First-principles data

Crystal & Space group & System & Method & Remark & Result \\
\hline
three-coordinated Si dangling-bond site (all three neighbours O) near the interface of SiO$_2$ on a Si(001) substrate, interface model 4 & - & at a depth of 3.3 Å in amorphous SiO$_2$ from interface 1 & r2SCAN & one site in one model; its depth differs with its charge; the same calculation in HSE06 missed its lab check & E(+1/0) − E$_V$, with E$_V$ of Si 0.47 eV \\
zinc blende Al0.75Sc0.25N with Mg on 12.5% of the cation sites and compensating vacancies on 4.17% of the N sites & - & stress-free, one quasi-random Al30Sc12Mg6N46 cell & r2SCAN+rVV10 & - & effective coordination of Al atoms 3.9; average bond length of Al 1.901 Å; effective coordination of Sc atoms 3.9; average bond length of Sc 2.069 Å; effective coordination of Mg atoms 3.3; average bond length of Mg 2.023 Å \\
diamond cubic Si & Fd-3m & interstitial Al, charge +2, spin 1/2, about Td symmetry & DD-PBE0 on HSE06 geometries & - & net unpaired spin on all aluminum atoms combined 0.21 electrons; net unpaired spin on all silicon atoms combined 0.79 electrons \\
complex of MoO$_2$(C$_2$H$_5$)Br with Zn(C$_2$H$_5$)Br formed when MoO$_2$Br$_2$ and Zn(C$_2$H$_5$)$_2$ exchange ligands in the gas phase & - & calculated as a singlet & ωB97X-D3(BJ) & - & Mo–Br distance (bond broken in the reaction) 2.91 Å; Mayer bond order for the molybdenum–bromine bond that undergoes cleavage in the reaction 0.41; Zn–C distance (bond broken in the reaction) 4.18 Å; Mayer bond order for the zinc–carbon bond that undergoes cleavage in the reaction 0.00; Mo–C distance (bond formed in the reaction) 2.10 Å; MBO(Mo–C) for the bond formed during the reaction 1.07 \\
clean (001) surface of C54-type TiSi$_2$ & - & aniline adsorbed, cell footprint 1.57 nm² & transition-state theory on optB88-vdW//r2SCAN+rVV10 & not checked against measurements; includes a rearrangement of the surface; the slab has a lower form & Arrhenius parameter E$_a$ of molecular desorption at 250 °C 1.60 eV; base-10 logarithm of the rate constant for desorption of the intact molecule in s⁻¹ at 150 °C -1.3; base-10 logarithm of the rate constant for desorption of the intact molecule in s⁻¹ at 250 °C 2.4; base-10 logarithm of the rate constant for desorption of the intact molecule in s⁻¹ at 350 °C 4.8; base-10 logarithm of the rate constant for desorption of the intact molecule in s⁻¹ at 450 °C 6.6 \\
InGaZnO$_4$ in the amorphous state & - & 14 O atoms (those within 4 Å of the defect) at an O vacancy (charge +2; the missing O was bonded to 1 Ga and 3 Zn; nearest metals Zn at 2.1 Å, Zn at 2.6 Å, Zn at 2.7 Å, Ga at 2.9 Å and In at 3.5 Å) & r2SCAN & not checked against measurements; a learned potential made the glass; without the cell's charged background, about 0.2 eV higher per unit of positive charge & mean initial-state ΔE$_B$(O 1s) relative to the same atoms with no defect 0.11 eV \\
*Al(C$_2$H$_5$)F$_2$ → *Al(C$_2$H$_5$)F + *F on the Al/Ni-terminated NiAl(110) facet & - & - & rev-vdW-DF2 & this method puts whole depositions too far uphill & surface reaction energy ΔE, each adsorbate in its own cell 0.71 eV \\
initially bare NiO(100), after replacing 2.9 O per nm² by 2 Cl each & - & 1.38 nm² cell & r2SCAN+rVV10 & a rebuilt layer, which a real surface needn't reach & mean net atomic charge (Bader) of added Cl with 2 Ni neighbors -0.58 e; ⟨d(Cl–Ni)⟩ for added Cl bonded to 2 Ni 2.308 Å \\
the reaction Ru(cymene)(chd)* + O* → Ru(cymene)* + cyclo[CH(O)CH2CH2CHCHCH]* on Ru(0001) & - & chd: 1,3-cyclohexadiene, cymene: p-cymene & harmonic transition-state theory on r2SCAN+rVV10//rev-vdW-DF2 & the same calculation in rev-vdW-DF2 missed its lab check on barriers; the path may rise further; the barrier may be too low, as DFT didn't follow the whole path; only an estimate, as no saddle converged & base-10 logarithm of the per-site forward rate constant in s⁻¹ at 200 °C and unit coverages -20.0; base-10 logarithm of the per-site forward rate constant in s⁻¹ at 300 °C and unit coverages -13.9; base-10 logarithm of the per-site forward rate constant in s⁻¹ at 400 °C and unit coverages -9.6; log10(k$_{rev}$/s⁻¹) at 300 °C, per site at unit coverages -27.6 \\
methylated amorphous SiO$_2$ with 2.8 Si-CH$_3$/nm² and 1.4 OH/nm² (model of SiOCH) & - & butylamine adsorbed, supercell area 1.45 nm², p$_{gas}$ = 10 Pa & transition-state theory on HSE06-D3(BJ)//r2SCAN+rVV10 & not checked against measurements; one patch of a glass that a learned potential made; the slab may have a lower form & log10 θ$_{mol}$,eq (fractional, non-reactive) at 250 °C -3.6 \\
interstitial H near the interface of amorphous HfO2 on amorphous SiO2 & - & 5.5 Å into the amorphous HfO2 from interface 2, bonded to 1 O at charge +2, bonded to 3 Hf at charge -1 & TASK & one site in one model; a metastable level in HSE06; the H stays a proton, with its electrons on the stack's own atoms; the same calculation in HSE06 missed its lab check & ε(0/-1) − E$_{VBM}$, a-HfO$_2$ 1.89 eV \\
L12 Rh$_3$Ta & - & r2SCAN-relaxed structure & r2SCAN+SOC & - & resistivity–mean free path product, constant-λ approximation 10.1 ×10⁻¹⁶ Ω m² \\
amorphous In-Ga-Zn oxide (In:Ga:Zn = 1:3:2) & - & O vacancy holding one H (charge 0; as H on metal; the missing O was bonded to 3 Ga; nearest metals Ga at 1.9 Å, Ga at 1.9 Å, Ga at 2.5 Å, Ga at 3.3 Å and Ga at 3.3 Å) & r2SCAN & not checked against measurements; a learned potential made the glass; this form is never the stable one in HSE06 & In, Ga and H hyperfine-induced ESR width (SD of the full spectrum about its centre) 69.4 mT; standard deviation of the complete electron paramagnetic resonance line shape from hyperfine coupling to all indium, gallium and hydrogen nuclei but the single largest contributor 7.4 mT; fractional spin participation ratio in a supercell of approximately 170 atoms 0.041 \\
AlN(0001) (initially 0.75 ML NH$_2$ + 0.25 ML NH$_3$ filling the Al top sites) with 3.0 F atoms per nm² in place of NH$_2$ & - & reaction NH2(surface) + 1/2 F2(g) → F(surface) + 1/2 N2(g) + H2(g), simulation cell with a 1.00 nm² cross-section parallel to the surface & RPBE//r2SCAN+rVV10 & not checked against measurements; the polar slab has an unscreened field & integral reaction energy at this coverage, averaged from zero coverage -3.74 eV \\
wurtzite AlN doped with Zn on 12.5% of cation sites and charge-compensated by vacancies on 4.17% of the N sites & - & cell and ions relaxed to zero stress, single Al$_{42}$Zn$_6$N$_{46}$ SQS cell & r2SCAN+rVV10 & this method missed its lab check & ε$_∞$,⊥ 4.47; optical dielectric constant along the c-axis 4.74 \\
SiC & #186 & substitutional Ga on the Si site at the (3,1) single Shockley stacking fault on the (0001) plane, 4H polytype, Zhdanov notation read towards the Si face, charge state -1 & r2SCAN (VASP) & not checked against measurements; uncertain by about 0.005 eV from the potential step across the fault & segregation energy (on the site nearest the fault plane, negative if bound, from the bulk's hexagonal site, from the side of the polar fault on which the guest's energy is lower) 0.017 eV; segregation energy (on the lowest site near the fault, negative if bound, from the bulk's hexagonal site, from the side of the polar fault on which the guest's energy is lower) -0.062 eV \\
aqueous Si-H hydrolysis of the SiGe model cluster Si(GeH$_3$)$_3$-H by H2O & - & associative pathway in pure water, 3 extra explicit H2O & LC-ωPBE-D3(BJ)/SMD//B3LYP-D4 & this method missed its lab check; in ωB97M-V/SMD it lies below a neighboring minimum, so is no barrier from that side & ΔG(separated reactants → TS1) for Si-O formation with 2 H transfers at 25 °C 121.7 kJ/mol \\
gas-phase reaction Ge(OtBu)2 → Ge(OtBu) + OtBu & - & - & ωB97M(2)//PBE0-D3(BJ) & not checked against measurements & bond dissociation enthalpy (BDE) at 298 K 393.8 kJ/mol \\
electron-impact ion-pair formation from gas-phase NbO(OH)3 yielding NbO(OH)2⁺ and OH⁻ & - & - & B2GP-PLYP-D3(BJ)//ωB97X-D3(BJ) & not checked against measurements & thermochemical reaction threshold ΔE(0 K) 10.94 eV \\
surface decomposition of CH$_3$N* to CH$_3$* + N* on the Si termination of Mo$_5$Si$_3$(110) & - & - & r2SCAN+rVV10//rev-vdW-DF2 & the same calculation in rev-vdW-DF2 missed its lab check & activation energy from the adsorbed reactant 2.40 eV \\
nickel silicide (NiSi$_2$) & #225 & unsupported (111) film with a thickness of 4.97 nm, made, 48 atomic planes, Si termination top and bottom, bulk-truncated d$_{12}$(Si–Ni) = 0.78 Å, 300 K, I ∥ [1$\bar{2}$1] & RPBE on rescaled r2SCAN geometries & not checked against measurements & ballistic-limit G/W (chemical potential shift Δμ = -0.2 eV) 29.1 G₀/nm; ballistic-limit G/W (chemical potential shift Δμ = -0.1 eV) 32.2 G₀/nm; ballistic-limit G/W (chemical potential shift Δμ = +0.1 eV) 34.5 G₀/nm; ballistic-limit G/W (chemical potential shift Δμ = +0.2 eV) 36.2 G₀/nm \\
amorphous ternary oxide containing indium and zinc in a mole ratio of 1 to 3 & - & O atom (bonded to 1 In and 3 Zn; to 1 In and 2 Zn without the defect; 2.52 Å from the defect) at interstitial H (charge -1; as H on metal; nearest metals Zn at 1.7 Å, Zn at 1.7 Å, Zn at 2.6 Å, In at 3.0 Å and Zn at 3.1 Å) & LAK on r2SCAN geometries & such values missed their lab check; a learned potential made the glass; usually not the lowest form at this charge; includes a lasting rearrangement of the glass & ¹⁷O quadrupolar coupling constant C_Q -3.84 MHz \\
aqueous conversion of [InI(H2O)5]²⁺ (octahedral, singlet) to [InI(H2O)6]²⁺ (pentagonal bipyramidal, singlet) & - & water in the balanced reaction taken as liquid & ωB97M-V/SMD//B3LYP-D4 with 12 explicit outer waters and a learned potential's vibrations & not checked against measurements; unsure by about 10 kJ/mol & standard Gibbs free energy change at 25 °C 12.0 kJ/mol \\
wurtzite Al0.67Sc0.33N with Ga on 16.7% of the cation sites & - & (0001) film at +3% biaxial strain, one quasi-random Al24Sc16Ga8N48 cell, uniform polarization reversal through the layered hexagonal structure & r2SCAN & the same calculation in r2SCAN+rVV10 missed its lab check; real films switch at far lower fields & intrinsic switching field from the maximum slope of the energy path, forward 13.7 MV/cm; theoretical intrinsic coercivity from the steepest slope of the polarization-reversal path, backward 13.5 MV/cm \\